1. HfZrAu2Al2 [Amm2]: mBEEF (remark: doubtful: the cells may differ in a second way, such as a distortion that only some of them made, so their differences needn't come from the stated change) density of states within about 0.4 eV of the Fermi level 0.311 states/eV per atom
2. Zr2Zn3In [Pmm2]: r2SCAN meta-GGA lowest optical phonon at the zone centre (negative if imaginary) 67.46 cm⁻¹
3. ScZrRuCu [F-43m], in the ScZrRuIr lattice: AM05 density of states within about 0.2 eV of the Fermi level 0.666 states/eV per atom
4. MgGeSe2 [R-3m]: optB88-vdW calculated smallest direct gap 1.138 eV
5. CrFe4Ni [F-43m]: PET-OMat-S (machine-learned potential) shear modulus (Hill average) 97.28 GPa, Young's modulus (Hill average) 235.0 GPa, elastic constant C11 241.1 GPa, elastic constant C12 80.55 GPa, elastic constant C44 110.6 GPa, Poisson's ratio (Hill average) 0.208
6. LiInO2 [I-42d]: GGA-PBEsol lowest optical phonon at the zone centre (negative if imaginary) 118.2 cm⁻¹, mean electronic relative permittivity 4.137, long-wavelength refractive index (mean over directions) 2.034, birefringence (extraordinary less ordinary index) 0.042
7. VWO5 [P4/n]: rVV10 net moment 0.1 μB/atom
8. SnGeO4 [P21/c]: HSE06 hybrid DFT highest zone-centre vibration of the computed cell 737.9 cm⁻¹, energy of mixing from SnO2 and GeO2 in the Pa-3 structure -1.357 meV/atom